Simulation summary

[r²SCAN] rhombohedral nickel monoaluminide (R3̄m), neutral missing Al atom, 32-site supercell, μ_Ni at the Ni-rich limit: ΔEf = 1.31 eV
[GGA-PBE] Lu3In2N5 (C2/m), neutral N vacancy (site 3 of 3), 30-atom cell, from the pure elements (remark: doubtful: it includes the strain energy of another functional's geometry): ΔEf = 2.73 eV
[r²SCAN] trigonal gallium aluminum nitride GaAl₃N₄ (P3m1), neutral Ga interstitial, +3% biaxial (0001) strain, 32-atom supercell, elemental reference states (remark: doubtful: it includes the strain energy of another functional's geometry): ΔEf = 9.17 eV
[PET-OMat-S (machine-learned potential)] rhombohedral cobalt nickel silicide CoNiSi₄ (R3̄m), neutral missing Co atom, 24-atom cell, μi = μi(pure element): ΔEf = 2.97 eV
[rSCAN] orthorhombic niobium tungsten molybdenum selenide NbW₂MoSe₈ (Pmm2), neutral Mo-on-W antisite defect (site 1 of 2), 24-atom cell, μi = μi(pure element) (remark: doubtful: it includes the strain energy of another functional's geometry): ΔEf = -0.40 eV
[GGA-PBEsol] molybdenum tungsten sulfide MoWS₄, neutral S-on-W antisite defect in a sheet, 36-atom cell, μi = μi(pure element): ΔEf = 6.02 eV
[r²SCAN] trigonal palladium arsenide Pd₂As (P31m), neutral missing Pd atom (11-fold site), 27-site supercell, μ_As at the As-rich limit: ΔEf = -0.02 eV
[PBE+D3(BJ)] Hf3SSe5 (P3m1), neutral H interstitial, 36-atom cell, from the pure elements: ΔEf = 0.80 eV
[PBE+D3] cubic Ga₄As₃P (P4̄3m), neutral missing As atom, 32-atom cell, μi = μi(pure element) (remark: doubtful: it includes the strain energy of another functional's geometry): ΔEf = 3.38 eV
[r²SCAN] orthorhombic Co₃Al₂GeO₈ (Imm2), neutral missing Co atom (4-fold site), 28-atom cell, μi = μi(pure element) (remark: doubtful: it includes the strain energy of another functional's geometry): ΔEf = 3.13 eV
[LDA] ZrS2, neutral S vacancy in a sheet, 36-atom cell, Zr-rich: ΔEf = 0.50 eV
[optB88-vdW] orthorhombic lutetium ruthenium carbide LuRu₃C (Cmmm), neutral C interstitial, biaxial ε∥ = +2.4%, (110) plane in the ordered lattice's basis, cell size 30 atoms, μi at pure-element values (remark: doubtful: it includes the strain energy of another functional's geometry): ΔEf = 0.63 eV